DFT results

r²SCAN+rVV10 predicts that amorphous Si0.71Al0.29O0.93N0.62 (remark: a learned potential made the glass) has a density of 2.803 g/cm^3, an E of 154 GPa, an average cation CN of 4.07, an avg. bond length of 1.729 angstrom and an energy of formation ΔEf of -2.17 eV atom⁻¹. r²SCAN+rVV10 gives amorphous Sb19Te47S34 (at.%) (remark: a learned potential made the glass) a density of 4.917 g/cm^3, an E of 16.0 GPa, a mean coordination of 2.31, an avg. bond length of 2.627 angstrom and an energy of formation ΔEf of -0.0146 eV atom⁻¹.